| compound | symmetry | system | functional | calculated direct gap E<sub>g</sub>,dir [eV] |
|---|---|---|---|---|
| HfSeH<sub>2</sub> | R-3m | under biaxial strain of -2% in the (0001) plane | rev-vdW-DF2 | 0.917 |
| B<sub>3</sub>As<sub>2</sub>Sb | I-4m2 | under biaxial strain of +1% in the (001) plane | WC | 0.775 |